First-principles data

With DFT-r2SCAN, we obtain for an O atom (bonded to 3 In and 1 Ga; 2.43 Å from the defect) at interstitial H (charge +1; as a hydroxyl; nearest metals In at 2.4 Å, Ga at 2.4 Å, Ga at 2.5 Å, In at 2.6 Å and In at 3.8 Å) in amorphous oxide of In and Ga in the atomic ratio 1:1 (remark: not checked against measurements; a learned potential made the glass; without the cell's charged background, about 0.2 eV higher per unit of positive charge; with the core hole its sign may differ) an initial-state O 1s core-level shift (CLS) from the mean O binding energy in the defect-free film of -0.23 eV and an initial-state ΔBE(O 1s) vs. the same atom without the defect of 0.01 eV.
With DFT-r2SCAN, we obtain for an O atom (bonded to 1 In and 2 Ga; 2.78 Å from the defect) at an O vacancy with one H 2.2 Å away (charge -1; as H on metal; the missing O was bonded to 1 In, 1 Ga and 2 Zn; the metals nearest to the vacant site are Ga at 1.7 Å, Zn at 1.8 Å, Zn at 2.3 Å, In at 2.4 Å and Zn at 2.9 Å) in a-InGaZnO₄ (cooling rate 3 K/ps) (remark: not checked against measurements; a learned potential made the glass; metals trap two of the electrons, and in HSE06 such forms are almost never as stable as charge +1; without the cell's charged background, about 0.2 eV higher per unit of positive charge; with the core hole its sign may differ) an initial-state O 1s core-level shift (CLS) from the mean O binding energy in the defect-free film of 0.08 eV and an initial-state ΔBE(O 1s) vs. the same atom without the defect of -0.14 eV.
Calculations on an O atom (bonded to 2 In and 1 Ga; 2.46 Å from the defect) at interstitial H (charge -1; as H on metal; nearest metals Ga at 1.8 Å, In at 1.9 Å, Ga at 2.2 Å, Ga at 3.2 Å and Ga at 3.3 Å) in a-InGaZnO (In:Ga:Zn = 1:4:1) with DFT-r2SCAN (remark: not checked against measurements; a learned potential made the glass; usually not the lowest form at this charge; includes a lasting rearrangement of the glass; without the cell's charged background, about 0.2 eV higher per unit of positive charge; with the core hole its sign may differ) yield an initial-state O 1s core-level shift (CLS) from the mean O binding energy in the defect-free film of -0.35 eV and an initial-state ΔBE(O 1s) vs. the same atom without the defect of -0.48 eV.
Calculations on an O atom (bonded to 4 Zn; 3.15 Å from the defect) at an O vacancy (charge 0; the missing O was bonded to 4 Zn; nearest metals Zn at 1.7 Å, Zn at 1.8 Å, Zn at 1.9 Å, Zn at 2.1 Å and Zn at 3.2 Å) in amorphous oxide of In and Zn in the atomic ratio 1:5 with DFT-r2SCAN (remark: not checked against measurements; a learned potential made the glass; it may ionize in a larger cell; with the core hole its sign may differ) yield an initial-state O 1s core-level shift (CLS) from the mean O binding energy in the defect-free film of -0.12 eV and an initial-state ΔBE(O 1s) vs. the same atom without the defect of 0.06 eV.
Calculations on an O atom (bonded to 3 Ga; 3.11 Å from the defect) at interstitial H (charge -1; as a hydroxyl; nearest metals Ga at 2.4 Å, Ga at 2.6 Å, Ga at 2.7 Å, Ga at 2.7 Å and Ga at 2.8 Å) in amorphous In-Ga oxide (In:Ga = 1:5) with DFT-r2SCAN (remark: not checked against measurements; a learned potential made the glass; metals trap two of the electrons, and in HSE06 such forms are almost never as stable as charge +1; without the cell's charged background, about 0.2 eV higher per unit of positive charge; with the core hole its sign may differ) yield an initial-state O 1s core-level shift (CLS) from the mean O binding energy in the defect-free film of 0.00 eV and an initial-state ΔBE(O 1s) vs. the same atom without the defect of -0.05 eV.
With DFT-r2SCAN, we obtain for an O atom (bonded to 3 In and 1 Zn; 3.18 Å from the defect) at an O vacancy (charge +2; the missing O was bonded to 3 In and 1 Zn; nearest metals Zn at 2.0 Å, In at 2.4 Å, In at 2.5 Å, In at 2.6 Å and In at 3.3 Å) in amorphous In-Zn oxide (In:Zn = 2:1) (remark: not checked against measurements; a learned potential made the glass; without the cell's charged background, about 0.2 eV higher per unit of positive charge; with the core hole its sign may differ) an initial-state O 1s core-level shift (CLS) from the mean O binding energy in the defect-free film of 0.16 eV and an initial-state ΔBE(O 1s) vs. the same atom without the defect of 0.09 eV.
Calculations on an O atom (bonded to 1 In, 2 Ga and 1 Zn; to 1 In, 1 Ga and 2 Zn without the defect; 2.05 Å from the defect) at an O vacancy (charge +2; the missing O was bonded to 2 In, 1 Ga and 1 Zn; nearest metals Ga at 2.1 Å, Zn at 2.4 Å, In at 2.4 Å, In at 2.7 Å and Ga at 3.0 Å) in a-InGaZnO (In:Ga:Zn = 2:1:2) with DFT-r2SCAN (remark: not checked against measurements; a learned potential made the glass; includes a lasting rearrangement of the glass; without the cell's charged background, about 0.2 eV higher per unit of positive charge; with the core hole its sign may differ) yield an initial-state O 1s core-level shift (CLS) from the mean O binding energy in the defect-free film of 0.49 eV and an initial-state ΔBE(O 1s) vs. the same atom without the defect of 0.47 eV.
With DFT-r2SCAN, we obtain for an O atom (neighbours Ga at 1.84 Å (which has 3 O), Zn at 1.86 Å (3 O), Zn at 1.93 Å (4 O); 2.34 Å from the defect) at an O vacancy (charge 0; the missing O was bonded to 2 Ga and 1 Zn; nearest metals Ga at 1.5 Å, Ga at 1.6 Å, Zn at 2.4 Å, Zn at 3.1 Å and Ga at 3.2 Å) in amorphous Ga-Zn oxide (Ga:Zn = 2:1) (remark: not checked against measurements; a learned potential made the glass; with the core hole its sign may differ) an initial-state O 1s core-level shift (CLS) from the mean O binding energy in the defect-free film of -0.32 eV and an initial-state ΔBE(O 1s) vs. the same atom without the defect of 0.49 eV.